Computed values

| Compound | Symmetry | System | Method | Remark | CBM effective mass [m₀] | experiment |
|---|---|---|---|---|---|---|
| tetragonal MgCd2Zn2O5 | I-4m2, No. 119 | - | LDA | - | 0.11 | - |
| CaSnC2O6 | R-3 | - | HSE06 | - | 1.13 | - |
| ZrSnS2Se2 | P3m1 | -1.2% biaxial strain in the (0001) plane | r2SCAN+D3(BJ) | - | 0.44 | - |
| hexagonal SiHBr3 | P63, No. 173 | - | r2SCAN+D3(BJ) | - | 0.92 | - |
| tetragonal FrRb2VTe4 | I-42m, No. 121 | in the unit cell of FrRb2TaTe4 | SOGGA11 | - | 1.44 | - |
| tetragonal Al5PSb4 | I-4, No. 82 | P = 1.5 GPa | SCAN | doubtful | 0.33 | - |
| rocksaline MgMoN2 | - | biaxially strained by -1.5% in the (0001) plane | r2SCAN | doubtful | 0.68 | - |
| Pb5S2SeTe2 | I4mm | - | PBEsol | doubtful: two programs disagree under PBEsol | 0.39 | - |
| orthorhombic MgPb2Zn3Te6 | Pmm2, No. 25 | - | SCAN+rVV10 | - | 0.30 | - |
| C5H5ClIN | P21/m | -2.25% uniaxial strain along [001] | r2SCAN+D3(BJ) | doubtful | 2.72 | - |
| Ag2SiSSe2 | Cmc21 | - | PBEsol | - | 0.14 | - |
| monoclinic C6H14Te5 | C2, No. 5 | P = 3 GPa | rVV10 | doubtful | 0.64 | - |
| Tl2SeCl4Br2 | I4/mmm | +1.5% biaxial strain in the (001) plane | TM | - | 0.55 | - |
| C5H8N4O4 | Cc | at 6 GPa | MGGAC | - | 3.32 | - |
| monoclinic Sn4H8N2S2 | C2/c, No. 15 | biaxially strained by -2% in the (001) plane | r2SCAN | - | 0.69 | - |
| tetragonal GeSc2S4 | I-4m2, No. 119 | - | r2SCAN | - | 0.49 | - |
| tetragonal AgAlTe2 | I-42d, No. 122 | - | HSE06 | - | 0.14 | - |
| Mg2GeSn3O6 | Cm | on the lattice of Mg2CdSn3O6 | PBEsol | - | 0.67 | - |
| monoclinic As2Se3 | C2/m, No. 12 | - | LDA | - | 0.15 | As2Se3 (phase not stated): electron mass 0.36 m_e |
| orthorhombic O | Cmme, No. 67 | - | r2SCAN+D3(BJ)+SOC | - | 0.66 | - |
| BaSiOSe2 | P212121 | - | r2SCAN | - | 0.64 | - |
| tetragonal SrHfSe3 | I4/mcm, No. 140 | - | MS0 | - | 0.33 | - |
| orthorhombic Ga2BN3 | Imm2, No. 44 | P = 2.5 GPa | revTPSS | - | 0.27 | - |
| monoclinic Sb4SSeTe4 | Cm, No. 8 | - | HSE06+D3(BJ) | - | 0.18 | - |